| Formula | Space group | Theory | Result |
|---|---|---|---|
| KFe(CO)3(CN)3 | R-3 | r²SCAN+rVV10 | electron density of states mass 20 m_e; effective density of conduction states at 300 K 2.3e+21 per cm³; distance to the next conduction band 0.00 eV; hole mass 25 m_e; hole density of states mass 21 m_e; effective density of valence states at 300 K 2.5e+21 per cm³ |
| monoclinic V$_{2}$LuK$_{3}$O$_{8}$ | P2$_{1}$/m, No. 11 | r2SCAN meta-GGA | electron density of states mass 5.6 m_e; effective density of conduction states at 300 K 3.4e+20 per cm³; distance to the next conduction band 0.02 eV; hole mass 15 m_e; hole density of states mass 14 m_e; effective density of valence states at 300 K 1.3e+21 per cm³ |
| tetragonal CdCs$_{2}$Br$_{2}$F$_{2}$ | I4/mmm, No. 139 | r²SCAN+rVV10 | electron density of states mass 0.47 m_e; effective density of conduction states at 300 K 8.1e+18 per cm³; distance to the next conduction band 2.68 eV; hole mass 2.0 m_e; hole density of states mass 8.4 m_e; effective density of valence states at 300 K 6.2e+20 per cm³ |
| monoclinic Ra$_{2}$HOAt | C2/m, No. 12 | r²SCAN+rVV10 | electron density of states mass 0.89 m_e; effective density of conduction states at 300 K 2.1e+19 per cm³; distance to the next conduction band 0.23 eV; hole mass 3.3 m_e; hole density of states mass 4.8 m_e; effective density of valence states at 300 K 2.6e+20 per cm³ |
| Ba3LaTa3O12 | R3m | r2SCAN meta-GGA | electron density of states mass 5.9 m_e; effective density of conduction states at 300 K 3.6e+20 per cm³; distance to the next conduction band 0.00 eV; hole mass 4.5 m_e; hole density of states mass 7.0 m_e; effective density of valence states at 300 K 4.7e+20 per cm³ |
| AgHgNpCl6 | P312 | r²SCAN+rVV10 | electron density of states mass 0.29 m_e; effective density of conduction states at 300 K 4e+18 per cm³; distance to the next conduction band of its spin 2.06 eV; distance to the conduction bottom of the other spin 0.12 eV; hole mass 8.8 m_e; hole density of states mass 6.9 m_e |
| CsLiTiBr6 | P312 | r²SCAN+rVV10 | electron density of states mass 13 m_e; effective density of conduction states at 300 K 1.2e+21 per cm³; distance to the next conduction band 0.01 eV; hole mass 5.1 m_e; hole density of states mass 12 m_e; effective density of valence states at 300 K 1.1e+21 per cm³ |
| rhombohedral AuGdS$_{2}$ | R-3m, No. 166 | r²SCAN+rVV10 | electron density of states mass 1.7 m_e; effective density of conduction states at 300 K 5.3e+19 per cm³; distance to the next conduction band of its spin 0.16 eV; hole mass 0.63 m_e; hole density of states mass 1.0 m_e; effective density of valence states at 300 K 2.5e+19 per cm³ |
| orthorhombic CaBa$_{2}$Cl$_{6}$ | Immm, No. 71 | r²SCAN+rVV10 | electron density of states mass 2.4 m_e; effective density of conduction states at 300 K 9.6e+19 per cm³; distance to the next conduction band 0.36 eV; hole mass 1.6 m_e; hole density of states mass 4.1 m_e; effective density of valence states at 300 K 2.1e+20 per cm³ |
| Cu3TaS4 | Pmn21 | r2SCAN meta-GGA | electron density of states mass 5.3 m_e; effective density of conduction states at 300 K 3e+20 per cm³; distance to the next conduction band 0.00 eV; hole mass 0.96 m_e; hole density of states mass 0.93 m_e; effective density of valence states at 300 K 2.2e+19 per cm³ |
| Cs2ThSe3 | C2/m | r²SCAN+rVV10 | electron density of states mass 2.4 m_e; effective density of conduction states at 300 K 9.3e+19 per cm³; distance to the next conduction band 0.13 eV; hole mass 1.6 m_e; hole density of states mass 1.8 m_e; effective density of valence states at 300 K 5.9e+19 per cm³ |
| LiTl2CrF6 | Fm-3m | r²SCAN+U | electron density of states mass 1.8 m_e; effective density of conduction states at 300 K 6.2e+19 per cm³; distance to the next conduction band of its spin 0.38 eV; distance to the conduction bottom of the other spin 0.82 eV; hole mass 2.4 m_e; hole density of states mass 3.4 m_e |
| monoclinic Eu$_{2}$BaF$_{8}$ | C2/m, No. 12 | r2SCAN meta-GGA | electron density of states mass 35 m_e; effective density of conduction states at 300 K 5.2e+21 per cm³; distance to the next conduction band of its spin 3.73 eV; hole density of states mass 33 m_e; effective density of valence states at 300 K 4.9e+21 per cm³; distance to the next valence band of its spin 0.00 eV |
| monoclinic C$_{9}$H$_{8}$N$_{2}$ | Pc, No. 7 | r²SCAN+rVV10 | electron density of states mass 8.1 m_e; effective density of conduction states at 300 K 5.8e+20 per cm³; distance to the next conduction band 0.00 eV; hole mass 7.0 m_e; hole density of states mass 6.0 m_e; effective density of valence states at 300 K 3.7e+20 per cm³ |
| rhombohedral TiCs$_{2}$Po$_{3}$O$_{12}$ | R-3m, No. 166 | r2SCAN meta-GGA | electron density of states mass 0.45 m_e; effective density of conduction states at 300 K 7.6e+18 per cm³; distance to the next conduction band 2.16 eV; hole mass 5.0 m_e; hole density of states mass 10 m_e; effective density of valence states at 300 K 8.1e+20 per cm³ |
| Rb3CuBr5 | Ibam | r²SCAN+rVV10 | electron density of states mass 7.9 m_e; effective density of conduction states at 300 K 5.6e+20 per cm³; distance to the next conduction band of its spin 0.00 eV; distance to the conduction bottom of the other spin 3.96 eV; hole mass 3.2 m_e; hole density of states mass 2.7 m_e |